When a C atom (bonded to 3 H and C) of intact adsorbed acetic acid on hydroxyl-covered monoclinic ZrO2(-111) with a bridging OH density of 4.5 × 10¹⁴ cm⁻² (surface concentration Γ = 0.75 nm⁻²) is calculated with PBEsol ΔSCF on r2SCAN+rVV10 geometries (remark: not checked against measurements; at best metastable, as a reacted form is lower; a bond of the surface opens), the core-level C 1s binding-energy shift (relative to C bonded to 3 H and C in gaseous AcOH) is -1.34 eV.
When SrCo2Al9 (P6/mmm) (r2SCAN structure) is calculated with PBEsol, the product ρλ of resistivity and mean free path (constant mean free path, along a) is 41.8 ×10⁻¹⁶ Ω m², the product ρλ of resistivity and mean free path (constant mean free path, along c) is 23.2 ×10⁻¹⁶ Ω m² and the product ρλ of resistivity and mean free path (constant mean free path, from the conductivity's mean over directions) is 33.0 ×10⁻¹⁶ Ω m².
When ring-closed C(CH(CH3)2)CH(O)CHC(CH2)CHCH adsorbed on ruthenium (0001) is calculated with RPBE//rev-vdW-DF2 (remark: the same calculation in rev-vdW-DF2 missed its lab check), the formation energy (against CH4(g), H2O(g) and H2(g)) is 11.04 eV.
When the etch step (*Si)2(*SiH)SiF + HF(g) + NH3(g) → (*Si)(*SiH)SiF2 + *SiH + NH3(g) (HF breaking the Si-Si back bond, with NH3 as the proton's relay) on H-terminated Si(100)-(2×1), one H per dimer atom (lateral cell area of 1.18 nm²) is calculated with transition-state theory on rev-vdW-DF2//r2SCAN+rVV10 (remark: r2SCAN+rVV10 missed its lab check on barriers), the log10 of the rate constant of crossing the barrier in s⁻¹ (from the adsorbed state, 25 °C) is -0.4, the log10 of the rate constant of crossing the barrier in s⁻¹ (from the adsorbed state, 250 °C) is 5.1 and the log10 of the rate constant of crossing the barrier in s⁻¹ (from the adsorbed state, 600 °C) is 8.1.